PBEsol predicts that Rh4YSi2 in Pnma has a resistivity rise at 300 K of 0.37 % per K, a resistivity at 77 K of 10 μΩ cm, a resistivity of 8nm wire along best of three axes at 300 K of 51 μΩ cm, a current weighted mean free path at 300 K of 5.9 nm, a Drude lifetime at 300 K of 17 fs and an electronic thermal conductivity by Wiedemann Franz at 300 K of 12 W/(m K). r2SCAN+U gives MoHfBa2O6 in I4/mmm a vibrational free energy (50 K) of 54 meV/atom, a vibrational free energy (100 K) of 52 meV/atom, a vibrational free energy (200 K) of 40 meV/atom, a vibrational free energy (298 K) of 19 meV/atom, a vibrational free energy (600 K) of -83 meV/atom and a vibrational free energy (1000 K) of -274 meV/atom. r2SCAN+rVV10 and r2SCAN predicts that Ga2CuAgTe2Se2 in C2 has a strongest infrared line of 219 cm-1, a strongest infrared line's intensity of 226 km/mol, a total infrared intensity of 1159 km/mol and a highest polar longitudinal frequency of 243 cm-1. r2SCAN+U predicts that tavorite LiFe(SO4)F in P-1 has a highest phonon frequency of 1245 cm-1, a highest longitudinal phonon frequency at gamma of 1245 cm-1, a mean phonon frequency of 445 cm-1, a Debye temperature of the mean phonon frequency of 854 K, a widest phonon gap of 336 cm-1 and a zero point energy of 82.8 meV/atom. r2SCAN+rVV10 predicts that CdHg2Te3 in Cc (300 K) has a median free path (heat carriers) of 14 nm, a median speed (heat carriers) of 1.3 km/s and a median lifetime (heat carriers) of 13 ps. r²SCAN gives Zn4SeS3 in P-43m a largest longitudinal e of 0.10 C/m², a largest longitudinal d of 1.1 pC/N, a largest shear d of 1.9 pC/N, a size of hydrostatic d of 0.0 pC/N, a largest longitudinal g of 14.0 mV m/N and a largest thickness coupling k2 of 0.1 %. r²SCAN predicts that ZrVP in Pnma has a vibrational free energy (50 K) of 48 meV/atom, a vibrational free energy (100 K) of 47 meV/atom, a vibrational free energy (200 K) of 37 meV/atom, a vibrational free energy (298 K) of 17 meV/atom, a vibrational free energy (600 K) of -82 meV/atom and a vibrational free energy (1000 K) of -271 meV/atom. r2SCAN and HSE06 gives Sc2MnS4 in C2/m a strongest infrared line of 262 cm-1, a strongest infrared line's intensity of 1225 km/mol, a total infrared intensity of 4704 km/mol and a highest polar longitudinal frequency of 415 cm-1. r2SCAN+U predicts that MnPrGeO5 in P-1 has a rms displacement along one axis at 298 K (Pr) of 0.070 Å, a rms displacement along one axis at 298 K (Mn) of 0.067 Å, a rms displacement along one axis at 298 K (Ge) of 0.064 Å and a rms displacement along one axis at 298 K (O) of 0.083 Å. r2SCAN+rVV10 and r2SCAN predicts that AgCd2AlSe4 in I-42m (remark: signs depend on the cell's orientation) has a piezoelectric stress coefficient (e14) of -0.29 C/m² and a piezoelectric stress coefficient (e36) of -0.17 C/m². HSE06 + spin-orbit coupling gives holes in CsAsF6 in R-3 (remark: The holes are so heavy that they may hop rather than move in bands, which the calculation assumes) a highest power factor over relaxation time (300 K) of 5.8 ×10¹⁰ W/(m K² s), a highest power factor over relaxation time (600 K) of 5.2 ×10¹⁰ W/(m K² s) and a highest power factor over relaxation time (900 K) of 4.3 ×10¹⁰ W/(m K² s). HSE06 + spin-orbit coupling predicts that AgF in Pm-3m has a undoped Seebeck coefficient (900 K) of -499 μV/K.